Calculations on monoclinic Ge2BiInTe5 (Cm) with vdW-DF2 (remark: doubtful) yield an electron effective mass of 0.16 electron masses. Calculations on trigonal HfMoWO8 (P3m1) with r²SCAN+D3(BJ) yield an electron effective mass of 0.94 electron masses. With DFT (r2SCAN), we obtain for CsLiS (P-6m2) an electron effective mass of 0.36 electron masses. Calculations on TlCdPCl6 (P312) with DFT (LDA) yield an electron effective mass of 1.48 electron masses.